Calculated properties

rev-vdW-DF2 predicts that atomic Si adsorbed on Mo/Si-terminated tetragonal MoSi2(110) has a nearest-neighbour distance from adsorbate Si to surface Si of 2.28 Å and a shortest Si–Mo bond length between adsorbate and surface of 2.83 Å. rev-vdW-DF2 gives SiCl2 adsorbed on Ni/Si-terminated NiSi(111) a nearest-neighbour distance from adsorbate Si to surface Si of 2.37 Å and a longest intra-adsorbate Cl-Si bond length of 2.09 Å. rev-vdW-DF2 gives SiH$_{3}$SiH$_{2}$SiH$_{2}$ adsorbate on Mo$_{5}$Si$_{3}$(110), Si-terminated (remark: a bond is so stretched that an adsorbate may be little more than its pieces; some starts fell apart, so it may be short-lived) a nearest-neighbour distance from adsorbate Si to surface Si of 2.28 Å, a shortest Si–Mo bond length between adsorbate and surface of 2.52 Å, a shortest H–Mo bond length between adsorbate and surface of 1.75 Å, a longest intra-adsorbate Si-H bond length of 1.63 Å and a longest Si-Si bond length in the adsorbate of 2.76 Å. rev-vdW-DF2 predicts that SiCl adsorbed on Sc/Si-terminated ScSi(010) (axes c < a < b) (remark: a bond is so stretched that an adsorbate may be little more than its pieces) has a nearest-neighbour distance from adsorbate Si to surface Si of 2.34 Å, a shortest Si–Sc bond length between adsorbate and surface of 2.71 Å and a shortest Cl–Sc bond length between adsorbate and surface of 2.71 Å.